Simulation summary

An O atom (bonded to 1 Ga at 1.81 Å, 1 Zn at 1.88 Å and 1 In at 2.16 Å; 1.7 Å into the amorphous InGaZnO4 from the interface) in a stack of non-crystalline Al2O3 layer over a non-crystalline InGaZnO4 underlayer was studied in HSE06 (remark: one small model of the interface), where its q_IAO(O) in the ground state equals -0.97 e.
An O atom (bonded to 2 Si at 1.67 to 1.70 Å with an angle of 151°; 1.4 Å from the defect's centre; 0.1 Å into the Si from the interface) at a Si vacancy (charge 0; 0.6 Å into the Si from the interface) in a stack of Si4O5N2 layer on the (001) surface of silicon was studied in HSE06 (remark: one small model of the interface; atoms move off their sites), where its q_IAO(O) in the ground state equals -0.88 e.
An O atom (bonded to 2 Si at 1.61 to 1.62 Å with an angle of 130°; 6.2 Å into the amorphous SiO2 from the interface at the N face (000-1) of Al0.25Ga0.75N) in a stack of SiO2/Al0.25Ga0.75N stack with interfaces on the polar Al0.25Ga0.75N faces was studied in HSE06 (remark: one small model of the interface), where its q_IAO(O) in the ground state equals -0.92 e.
An O atom (bonded to 2 Si at 1.69 to 1.70 Å and 1 Hf at 2.33 Å; 0.6 Å into the amorphous SiO2 from the interface) in a stack of (001)-oriented monoclinic HfO2 on amorphous SiO2 was studied in HSE06 (remark: one small model of the interface), where its q_IAO(O) in the ground state equals -0.88 e.
An added O atom (bonded to 1 H at 0.96 Å and 1 C at 1.40 Å with an angle of 110°; 0.5 Å into the amorphous SiO2 from the interface at the Si face (0001) of 4H-SiC) at a C dangling bond (backed by three C, a C on a Si site of the top layer) with added OH (charge 0; 0.2 Å into the amorphous SiO2 from the interface at the Si face (0001) of 4H-SiC) in a stack of SiO2/4H-SiC (polar faces, model 4) was studied in HSE06 (remark: one small model of the interface), where its q_IAO(O) in the ground state equals -0.55 e.
Within HSE06, an O atom (bonded to 1 Si at 1.65 Å and 3 Y at 2.22 to 2.62 Å; 1.0 Å into the amorphous Y2O3 from the interface) in a stack of non-crystalline Y2O3 layer over a non-crystalline SiO2 underlayer (remark: one small model of the interface) is found to have a q_IAO(O) in the ground state of -0.87 e.
An O atom (bonded to 4 Al at 1.78 to 2.07 Å; 4.9 Å into the amorphous Al2O3 from the interface at the Ga face (0001) of Al0.25Ga0.75N) in a stack of Al2O3 layer on the (0001) surface of Al0.25Ga0.75N was studied in HSE06 (remark: one small model of the interface; the glass has partly ordered), where its q_IAO(O) in the ground state equals -0.87 e.
Within HSE06, an O atom (bonded to 4 Al at 1.75 to 2.28 Å; 2.1 Å from the defect's centre; 5.5 Å into the amorphous Al2O3 from the interface) at an O vacancy (charge +2; 4.4 Å into the amorphous Al2O3 from the interface) in a stack of non-crystalline Al2O3 layer over a non-crystalline SiO2 underlayer (remark: one small model of the interface; includes a wider rearrangement of the stack) is found to have a q_IAO(O) in the ground state of -0.88 e.